DFT results

Compound, Space group, Case, Theory, Remark, Result
cubic potassium hexahydridosilicate, -, "O atom occupying a H lattice site (OH), 1 out of 24", PBEsol, doubtful, total spin magnetic moment of the cell 0.396 Bohr magnetons; largest atomic spin magnetic moment 0.025 Bohr magnetons
TiRhCu2, I4/mmm, "Zr substituting for Ti, 1 in 9", MACE-MPA-0 (machine-learned potential), -, energy of substitution -0.07 eV